Calculated properties

compound & functional & remark & result & lab value \\
\hline
Al$_{0.625}$Ga$_{0.375}$P$_{0.0625}$Sb$_{0.9375}$–InP$_{0.75}$Sb$_{0.25}$ heterointerface, strained to GaSb (001) & HSE06 + SOC & - & ΔE$_{c}$ (InP$_{0.75}$Sb$_{0.25}$ relative to Al$_{0.625}$Ga$_{0.375}$P$_{0.0625}$Sb$_{0.9375}$) -0.968 eV; ΔE$_{v}$ (Al$_{0.625}$Ga$_{0.375}$P$_{0.0625}$Sb$_{0.9375}$ relative to InP$_{0.75}$Sb$_{0.25}$) 0.254 eV; theoretical band gap of Al$_{0.625}$Ga$_{0.375}$P$_{0.0625}$Sb$_{0.9375}$ 1.336 eV; theoretical band gap of InP$_{0.75}$Sb$_{0.25}$ 0.622 eV & - \\
LaGa0.75In0.25O3/K0.5Ag0.5NbO3 on LaGa0.75In0.25O3(001) & a dielectric-dependent hybrid + SOC & this method failed a lab check: barrier for electrons & ΔE$_{c}$ (K$_{0.5}$Ag$_{0.5}$NbO$_{3}$ relative to LaGa$_{0.75}$In$_{0.25}$O$_{3}$) -2.368 eV & - \\
Al$_{0.375}$Ga$_{0.625}$Sb–AlAs$_{0.375}$Sb$_{0.625}$ heterointerface, strained to InAs (001) & HSE06 + SOC & - & ΔE$_{c}$ (AlAs$_{0.375}$Sb$_{0.625}$ relative to Al$_{0.375}$Ga$_{0.625}$Sb) -0.140 eV; ΔE$_{v}$ (Al$_{0.375}$Ga$_{0.625}$Sb relative to AlAs$_{0.375}$Sb$_{0.625}$) 0.433 eV; theoretical band gap of Al$_{0.375}$Ga$_{0.625}$Sb 1.064 eV; theoretical band gap of AlAs$_{0.375}$Sb$_{0.625}$ 1.357 eV & - \\
In$_{0.125}$Al$_{0.875}$As$_{0.625}$Sb$_{0.375}$–In$_{0.4375}$Al$_{0.5625}$As heterointerface, strained to InP (001) & HSE06 + SOC & - & ΔE$_{c}$ (In$_{0.4375}$Al$_{0.5625}$As relative to In$_{0.125}$Al$_{0.875}$As$_{0.625}$Sb$_{0.375}$) -0.355 eV; ΔE$_{v}$ (In$_{0.125}$Al$_{0.875}$As$_{0.625}$Sb$_{0.375}$ relative to In$_{0.4375}$Al$_{0.5625}$As) 0.295 eV; theoretical band gap of In$_{0.125}$Al$_{0.875}$As$_{0.625}$Sb$_{0.375}$ 1.588 eV; theoretical band gap of In$_{0.4375}$Al$_{0.5625}$As 1.528 eV & - \\
AlSb/In0.0625Ga0.9375As0.3125Sb0.6875 on InAs(001) & HSE06 + SOC & - & ΔE$_{c}$ (In$_{0.0625}$Ga$_{0.9375}$As$_{0.3125}$Sb$_{0.6875}$ relative to AlSb) -0.709 eV; ΔE$_{v}$ (AlSb relative to In$_{0.0625}$Ga$_{0.9375}$As$_{0.3125}$Sb$_{0.6875}$) -0.370 eV; theoretical band gap of AlSb 1.419 eV; theoretical band gap of In$_{0.0625}$Ga$_{0.9375}$As$_{0.3125}$Sb$_{0.6875}$ 0.341 eV & - \\
Si$_{0.75}$Ge$_{0.25}$–Si heterointerface, strained to Si$_{0.5}$Ge$_{0.5}$ (001) & HSE06 + SOC & - & ΔE$_{c}$ (Si relative to Si$_{0.75}$Ge$_{0.25}$) -0.199 eV; ΔE$_{v}$ (Si$_{0.75}$Ge$_{0.25}$ relative to Si) 0.122 eV; theoretical band gap of Si$_{0.75}$Ge$_{0.25}$ 0.869 eV; theoretical band gap of Si 0.793 eV & the interface of Si with Si0.75Ge0.25: conduction band offset 20 meV (Si0.75Ge0.25's edge is the higher, film, SiGe compressively strained on unstrained Si, type II, heavily doped, uncertainty at least 60 meV, X-ray photoelectron spectroscopy); the interface of Si0.75Ge0.25 with Si: valence band offset 0.13 eV (Si0.75Ge0.25's edge is the higher) \\
GaSb–Al$_{0.625}$Ga$_{0.375}$As$_{0.1875}$Sb$_{0.8125}$ heterointerface, strained to InAs (001) & HSE06 + SOC & - & ΔE$_{c}$ (Al$_{0.625}$Ga$_{0.375}$As$_{0.1875}$Sb$_{0.8125}$ relative to GaSb) 0.363 eV; ΔE$_{v}$ (GaSb relative to Al$_{0.625}$Ga$_{0.375}$As$_{0.1875}$Sb$_{0.8125}$) 0.379 eV; theoretical band gap of GaSb 0.610 eV; theoretical band gap of Al$_{0.625}$Ga$_{0.375}$As$_{0.1875}$Sb$_{0.8125}$ 1.352 eV & - \\
SrTiO$_{3}$–K$_{0.5}$Na$_{0.5}$Ta$_{0.5}$Nb$_{0.5}$O$_{3}$ heterointerface, strained to K$_{0.5}$Na$_{0.5}$Ta$_{0.5}$Nb$_{0.5}$O$_{3}$ (001) & a dielectric-dependent hybrid + SOC & this method failed a lab check: barrier for electrons & ΔE$_{c}$ (K$_{0.5}$Na$_{0.5}$Ta$_{0.5}$Nb$_{0.5}$O$_{3}$ relative to SrTiO$_{3}$) -0.305 eV & - \\
Si0.28125Ge0.71875/Ge on Ge(001) & HSE06 + SOC & - & ΔE$_{c}$ (Ge relative to Si$_{0.28125}$Ge$_{0.71875}$) 0.113 eV; ΔE$_{v}$ (Si$_{0.28125}$Ge$_{0.71875}$ relative to Ge) -0.172 eV; theoretical band gap of Si$_{0.28125}$Ge$_{0.71875}$ 0.774 eV; theoretical band gap of Ge 0.716 eV & - \\
In$_{0.75}$Al$_{0.25}$As$_{0.875}$Sb$_{0.125}$–In$_{0.0625}$Al$_{0.9375}$As$_{0.4375}$Sb$_{0.5625}$ heterointerface, strained to GaSb (110) & HSE06 + SOC & - & ΔE$_{c}$ (In$_{0.0625}$Al$_{0.9375}$As$_{0.4375}$Sb$_{0.5625}$ relative to In$_{0.75}$Al$_{0.25}$As$_{0.875}$Sb$_{0.125}$) 0.994 eV; ΔE$_{v}$ (In$_{0.75}$Al$_{0.25}$As$_{0.875}$Sb$_{0.125}$ relative to In$_{0.0625}$Al$_{0.9375}$As$_{0.4375}$Sb$_{0.5625}$) -0.008 eV; theoretical band gap of In$_{0.75}$Al$_{0.25}$As$_{0.875}$Sb$_{0.125}$ 0.471 eV; theoretical band gap of In$_{0.0625}$Al$_{0.9375}$As$_{0.4375}$Sb$_{0.5625}$ 1.457 eV & - \\
MgS$_{0.625}$Se$_{0.375}$–GaAs$_{0.75}$Sb$_{0.25}$ heterointerface, strained to InP (110) & HSE06 + SOC & this method failed a lab check: barrier for electrons & ΔE$_{c}$ (GaAs$_{0.75}$Sb$_{0.25}$ relative to MgS$_{0.625}$Se$_{0.375}$) -0.783 eV & - \\
InAs$_{0.9375}$P$_{0.0625}$–InAs$_{0.625}$P$_{0.375}$ heterointerface, strained to InAs$_{0.9375}$P$_{0.0625}$ (001) & HSE06 + SOC & - & ΔE$_{c}$ (InAs$_{0.625}$P$_{0.375}$ relative to InAs$_{0.9375}$P$_{0.0625}$) 0.140 eV; ΔE$_{v}$ (InAs$_{0.9375}$P$_{0.0625}$ relative to InAs$_{0.625}$P$_{0.375}$) 0.080 eV; theoretical band gap of InAs$_{0.9375}$P$_{0.0625}$ 0.357 eV; theoretical band gap of InAs$_{0.625}$P$_{0.375}$ 0.578 eV & - \\